Computed values

When the reaction Hf(HCOO)3* + F* + HCOOH(g) → Hf(HCOO)4* + HF(g) at a top Hf atom (originally bonded to 6 F; already out on the surface, 6.3 Å from its lattice site) on surface-fluorinated monoclinic HfO2(-111) (F coverage: 18.3 atoms/nm²) (restructured surface, 1.31 nm² supercell) is calculated with HSE06-D3(BJ)//r²SCAN+rVV10 (remark: not checked against measurements; includes a rearrangement of the surface; the last uptake includes an O atom's return to its site; the surface has many rebuilt forms, and lower ones may exist; the surface is metastable, as it has a lower form), the reaction energy of the ligand's uptake is -0.38 eV.
We ran r²SCAN+rVV10 on the reaction Y* + F* + H2(g) → YH* + HF(g) at a top Y atom (originally bonded to 3 O and 3 F) on fluorinated bixbyite Y2O3(111), F areal density 3.1 × 10¹⁴ cm⁻² (1.94 nm² surface cell) (remark: not checked against measurements) and found that its reaction energy of the ligand's uptake is 2.48 eV.
We ran ωB97M-V//r²SCAN+rVV10 on the reaction Zr(dmae)2* + F* + Hdmae(g) → Zr(dmae)3* + HF(g) (dmae = 2-dimethylaminoethoxide) at a top Zr atom (originally bonded to 6 F) on (100) surface of β-ZrF4 (1.54 nm² surface cell) (remark: not checked against measurements; a state may be metastable) and found that its reaction energy of the ligand's uptake is 0.12 eV.
When the reaction Al(NMe3)* + NMe3(g) → Al(NMe3)2* at a top Al atom (originally bonded to 6 F) on α-AlF3(01-12), six-coordinated site (1.92 nm² surface cell) is calculated with ωB97M-V//r²SCAN+rVV10 (remark: not checked against measurements; a state may be metastable), the reaction energy of the ligand's uptake is 0.25 eV.
When the reaction Ga* + pyridine(g) → Ga(py)* (py = pyridine) at a top Ga atom (originally bonded to 5 F) on 5-fold site on the GaF3(01-12) surface (2.01 nm² surface cell) is calculated with ωB97M-V//r²SCAN+rVV10 (remark: not checked against measurements), the reaction energy of the ligand's uptake is -2.24 eV.